Calculated properties

With r2SCAN, we obtain for I interstitial migration in RhAl in Pm-3m (highest saddle point for 3D diffusion, I coordinated by 3 Al and 6 Rh, host Al displaced from lattice sites) a shortest I-Al distance of 2.29 Å, a shortest I-Rh distance of 2.35 Å, a distance of I from the nearest ideal Al site (a vacated one) of 1.09 Å and a length of I's hop of 1.68 Å.